Calculations on a (001)-oriented slab of Y2Pt6Al (thickness ≈ 12 Å, indices referred to the ordered cell) with AM05 yield a D(E) averaged from about 0.2 eV below to about 0.2 eV above E_F of 0.444 states/eV per atom.
Calculations on the (0001) surface plane of Ca4Zn2Al in R-3m (t_film = 8.4 Å) with rMS-RPBEl yield a D(E) averaged from about 0.2 eV below to about 0.2 eV above E_F of 0.607 states/eV per atom.
Calculations on the (110) surface plane of Hf5Zn3 in P4/mmm (t_film = 6.8 Å) with r2SCAN yield a D(E) averaged from about 0.2 eV below to about 0.2 eV above E_F of 0.812 states/eV per atom.
With HSE06, we obtain for HfPtGe in P-62m a D(E) averaged from about 0.2 eV below to about 0.2 eV above E_F of 0.264 states/eV per atom.
Calculations on the (101) surface plane of Zr3Fe2Au in P4/mmm (t_film = 8.9 Å) with r2SCAN yield a D(E) averaged from about 0.2 eV below to about 0.2 eV above E_F of 0.924 states/eV per atom.
With r2SCAN, we obtain for a (101)-oriented slab of PtSi (~8 Å thick, outermost Pt replaced by Co) a D(E) averaged from about 0.2 eV below to about 0.2 eV above E_F of 0.522 states/eV per atom.
Calculations on SrRhGa3 in I4mm with rev-vdW-DF2 yield a D(E) averaged from about 0.2 eV below to about 0.2 eV above E_F of 0.534 states/eV per atom.
With rVV10, we obtain for an ultrathin sheet of ZrTaSnSe6 in Cm (2 layers thick) a D(E) averaged from about 0.2 eV below to about 0.2 eV above E_F of 0.299 states/eV per atom.
With HSE06, we obtain for TaNi7As2 in I4/mmm a D(E) averaged from about 0.2 eV below to about 0.2 eV above E_F of 0.525 states/eV per atom.
Calculations on the (100) surface plane of CuAl2-type Ta2Ni in I4/mcm (t_film = 12.3 Å) with HSE06 yield a D(E) averaged from about 0.2 eV below to about 0.2 eV above E_F of 0.711 states/eV per atom.
With HSE12s, we obtain for the (10-10) surface of Mg2Ni3In in P63/mmc (8.8 Å film) a D(E) averaged from about 0.2 eV below to about 0.2 eV above E_F of 0.383 states/eV per atom.
Calculations on the (001) surface plane of TaMoB in Cmcm (t_film = 6.3 Å) with BEEF-vdW yield a D(E) averaged from about 0.2 eV below to about 0.2 eV above E_F of 0.558 states/eV per atom.
With PBEsol, we obtain for a (100)-oriented slab of LaZnGa3 (~9 Å thick, outermost Ga replaced by Tl) (remark: doubtful) a D(E) averaged from about 0.2 eV below to about 0.2 eV above E_F of 0.387 states/eV per atom.
Calculations on Hf2Ge in I4/mcm with HSE06 yield a D(E) averaged from about 0.2 eV below to about 0.2 eV above E_F of 0.247 states/eV per atom.
With HISS, we obtain for In3BiTe4 in I4/mmm a D(E) averaged from about 0.2 eV below to about 0.2 eV above E_F of 0.442 states/eV per atom.
With r2SCAN+SOC, we obtain for the (101) surface of Sc2Sb in P4/nmm (14.7 Å film) a D(E) averaged from about 0.2 eV below to about 0.2 eV above E_F of 1.149 states/eV per atom.
With HSE06, we obtain for the (100) surface plane of CePdAl3 in I4mm (t_film = 4.3 Å) a D(E) averaged from about 0.2 eV below to about 0.2 eV above E_F of 0.810 states/eV per atom.
Calculations on the (11-20) surface plane of Hf4SbAs2P in P-6m2 (t_film = 9.4 Å) with r2SCAN+rVV10 yield a D(E) averaged from about 0.2 eV below to about 0.2 eV above E_F of 0.514 states/eV per atom.
Calculations on the (110) surface of Ti4TaFe5 in P4/mmm (8.3 Å film) with PBEsol yield a D(E) averaged from about 0.2 eV below to about 0.2 eV above E_F of 0.830 states/eV per atom.
Calculations on the (001) surface plane of Pd2In in Pnma (t_film = 8.2 Å) with r2SCAN+rVV10 yield a D(E) averaged from about 0.2 eV below to about 0.2 eV above E_F of 0.366 states/eV per atom.
With r2SCAN+SOC, we obtain for the (001) surface plane of CaPtGe in P21/c (t_film = 3.5 Å) a D(E) averaged from about 0.2 eV below to about 0.2 eV above E_F of 0.318 states/eV per atom.
With r2SCAN+SOC, we obtain for the (110) surface of Y2PtIn in P4/mmm (7.5 Å film) (remark: doubtful) a D(E) averaged from about 0.2 eV below to about 0.2 eV above E_F of 0.883 states/eV per atom.
With r2SCAN, we obtain for the (110) surface plane of ScZrRuCo in F-43m (t_film = 4.5 Å) a D(E) averaged from about 0.2 eV below to about 0.2 eV above E_F of 0.703 states/eV per atom.
With HSE06, we obtain for the (110) surface of SrCa3Zn2 in P4/mmm (10.5 Å film) (remark: doubtful) a D(E) averaged from about 0.2 eV below to about 0.2 eV above E_F of 0.782 states/eV per atom.